formula & space group & functional & result \\
\hline
Ho2O2(CN2) & P-3m1, trigonal & DFT-PBEsol & PBEsol (∂P/∂T)_V at 300 K 3.13 MPa/K; magnitude of the average linear CTE at 300 K from PBEsol 7.9 ppm/K \\
CaNbO2N & Cc & r²SCAN+rVV10 & density ρ 4.73 g/cm3; atomisation energy per atom 6.47 eV atom⁻¹ \\
Cd2Mn3O8 & C2/m & r²SCAN+U & me* 1.65 mₑ \\
Li3Au3GeSb2 & Imm2 & DFT-r2SCAN & middle principal plasma frequency normalised by the highest 0.89 \\